Computed values

According to r2SCAN molecular dynamics, the recoil ejection of SiF(OH) from the surface of siloxane-reconstructed bare α-quartz SiO$_2$(0001) after addition of HF at 3.5 nm⁻² (single trajectory, recoil energy 19.79 eV, whole SiF(OH) group kicked along the outward surface normal, 2 Si–O bonds to the surface, group's Si atom 2.08 Å below the topmost atom, 1.44 nm² cell, 0 K) has an increase in potential energy at t = 7.01 fs of 2.51 eV, an increase in potential energy at t = 14.2 fs of 5.80 eV, an increase in potential energy at t = 23.18 fs of 9.10 eV, an increase in potential energy at t = 35.92 fs of 12.44 eV, an increase in potential energy at t = 66.17 fs of 13.88 eV and an increase in potential energy at t = 119.6 fs of 14.10 eV.

According to r2SCAN + harmonic transition-state theory, interstitial oxygen (O$_\text{i}$) diffusion in Mo$_2$C (dimolybdenum carbide) [Pbcn] (along [001], where transport is fastest, 1 bar O$_2$ atmosphere, treated as an ideal dilute solution without compound formation) (remark: not checked against measurements; the lowest interstitial has a host atom off its site, which may take a high barrier to reach; in the undisturbed crystal it would dissolve less, bind to vacancies more strongly and perhaps move faster; reaching this path from the most stable site may cost more) has a log10 permeability in atoms/(m·s) at 800 °C of 15.4.

According to BEEF-vdW on rev-vdW-DF2 geometries, an ordered monolayer of C6H6O (R-OH → RO* + H*, R = phenyl, H* on a surface anion) on bare rutile TiO2(110) (3.49 molecules per nm², 2 per cell) (remark: not checked against measurements; sensitive to the slab's thickness) has a ΔE$_{rxn}$ per molecule (vs uncoated surface + gas, negative if favourable) of -1.01 eV.

At the r2SCAN+rVV10 level, a single Cr atom adsorbed on the H-passivated Si(100)-2×1 surface with one H per dimer atom (remark: this method missed its lab check on metal adatoms; one such structure, met by chance) shows an adsorption energy relative to the gas-phase atom after incorporation into or restructuring of the surface of -1.607 eV.